1. interstitially incorporated Ir in amorphous TiB2, seeded in the largest open-volume sites and relaxed, site-averaged: RPBE on r2SCAN geometries (remark: the same calculation in r2SCAN missed its lab check; a learned potential made the glass; the glass settled further at some sites; an estimate, as the glass settled further at some sites; some hops end in hardly any well; single hops understate the barrier to diffusion) saddle-point energy of the lowest-barrier hop relative to bulk Ir 1.00 eV